DFT results

Crystal; System; Method; Remark; Area share of the (-111) faces [%]; Area share of the (111) faces [%]; Area share of the (001) faces [%]; Area share of the (100) faces [%]; Area share of the (010) faces [%]; Area share of the (-101) faces [%]
the Wulff shape of monoclinic (P21/c) HfO2; with water at a chemical potential of -1.5 eV from a free molecule's energy at 0 K, built from the faces (-101), (-111), (001), (010), (011), (100), (101), (110), (111); r2SCAN+rVV10; not checked against measurements; 29; 20; 10; 6; 7; 4